First-principles data

When HfS2 (P-3m1) with V on 2.08% of the Hf sites (3.1×10²⁰ cm⁻³) (bulk layered crystal, periodic array of neutral dopants, at the undoped r2SCAN+rVV10 lattice, no spin-orbit coupling) is calculated with TASK on r2SCAN+rVV10 geometries (remark: not checked against measurements), the calculated mean energy of the second-lowest majority-spin V d level in the gap (above the valence band edge) is 0.63 eV, the calculated bottom of the second-lowest majority-spin V d level in the gap (above the valence band edge) is 0.61 eV, the calculated top of the second-lowest majority-spin V d level in the gap (above the valence band edge) is 0.66 eV, the filling of the second-lowest majority-spin V d level in the gap is 0.0 % and the share on V of the second-lowest majority-spin V d level in the gap is 80 %.
When layered hexagonal (held flat) GaN with Be on 8.33% of the cation sites and Si on 8.33% of the cation sites (stress-free, one quasi-random Ga40Be4Si4N48 cell) is calculated with r²SCAN (remark: not checked against measurements), the energy relative to the wurtzite phase is 462.7 meV per formula unit.
When a C vacancy near the interface of SiO2 on the polar faces of 4H-SiC (model 3) (1.2 Å into the 4H-SiC from interface 1, the Si face, (0001), of 4H-SiC against SiO2, at a site bonded to 4 Si, Fermi level at the VBM of 4H-SiC, against graphite) is calculated with HISS (remark: one site in one model; not checked against measurements), the formation energy (charge 0) is 4.70 eV and the formation energy (charge -1) is 7.91 eV.
We ran r2SCAN+rVV10 on a pristine Al-Sn bond near the interface of non-crystalline Al2O3 on SnO(001) (0.7 Å into the SnO from interface 1, total charge 0, reaction: Al-Sn + HF → Al-F + H-Sn) (remark: one path at one site in one model; may include a change elsewhere in the stack; not checked against measurements) and found that its energy of the initial state relative to the neutral site alone and HF in the gas is -0.50 eV.
When CHCOH(ads) → CCOH(ads) + H(ads) on Al/Cu-terminated η2-CuAl(001) in the b < c < a axis setting is calculated with harmonic transition-state theory on r2SCAN+rVV10//rev-vdW-DF2 (remark: the same calculation in rev-vdW-DF2 missed its lab check on barriers), the log10 of the forward rate constant in s⁻¹ (200 °C) is -0.8, the log10 of the forward rate constant in s⁻¹ (300 °C) is 1.6, the log10 of the forward rate constant in s⁻¹ (400 °C) is 3.3, the log10 of the backward rate constant in s⁻¹ (300 °C, per site at unit coverages) is 4.5 and the log10 of the reaction probability per collision from the gas (300 °C) is 0.0.
When cleavage through a sheet of C on N sites in the (100) plane of TiN in Fm-3m (2.79 C per nm² or 1 per 4 primitive cells of the plane, neutral cell, cut between atomic planes 2.12 Å apart, with Ti and N outermost on both sides) is calculated with PBEsol on rescaled r2SCAN geometries (remark: not checked against measurements), the change in the rigid work of separation per C atom (from the pure crystal's) is 0.30 eV, the peak traction (in rigid separation, estimated at r2SCAN's peak opening) is 34.2 GPa and the relative change in the peak traction (from the pure crystal's, estimated at r2SCAN's peak opening) is 1.9 %.
When the reaction Al(CH3CH(CH2)CH3)3(g) + 3 Cu(P(CH3)3)Cp(g) → Cu3Al(s) + 3 CpH(g) + 3 CH3C(CH2)CH3(g) + 3 P(CH3)3(g) is calculated with ωB97M(2) with measured sublimation enthalpies and rev-vdW-DF2's formation energy of the solid (remark: the same calculation in ωB97M-V missed its lab check), the reaction enthalpy at 298 K is 2.15 eV.
We ran HSE on a complex of lanthanum replacing hafnium and a silicon-on-hafnium antisite in zircon-type hafnium orthosilicate (charge -2, spin 1/2, about C1 symmetry, nucleus: O with 1 Si at 1.59 Å and 1 Hf at 2.09 Å, 2.66 Å from the atom with the most spin) and found that its principal ¹⁷O hyperfine value (smallest in size) is -74.4 MHz, its principal ¹⁷O hyperfine value (middle in size) is -74.5 MHz, its principal ¹⁷O hyperfine value (largest in size) is -92.9 MHz and its core-polarization part of the isotropic ¹⁷O hyperfine coupling is 3.66 MHz.